Calculated properties

With transition-state theory on HSE06-D3(BJ)//r²SCAN+rVV10, we obtain for the etch step (*O)SiF2(CH3) + HF(g) → *OH + SiF3(CH3)(g) (HF breaking the last Si-O back bond) on (101) surface of α-cristobalite SiO$_2$ with a single-silanol density of 4.9 nm⁻² (periodic slab with a lateral area of 1.63 nm²) (remark: r2SCAN+rVV10 missed its lab check on barriers) a log10 of the rate of crossing the barrier in s⁻¹ (from the gas at 1 Torr, per free site, 25 °C) of -9.9, a log10 of the rate of crossing the barrier in s⁻¹ (from the gas at 1 Torr, per free site, 250 °C) of -4.8, a log10 of the rate of crossing the barrier in s⁻¹ (from the gas at 1 Torr, per free site, 600 °C) of -2.0, a log10 of the rate constant of crossing the barrier in s⁻¹ (from the adsorbed state, 25 °C) of -8.4, a log10 of the rate constant of crossing the barrier in s⁻¹ (from the adsorbed state, 250 °C) of 0.3 and a log10 of the rate constant of crossing the barrier in s⁻¹ (from the adsorbed state, 600 °C) of 4.9.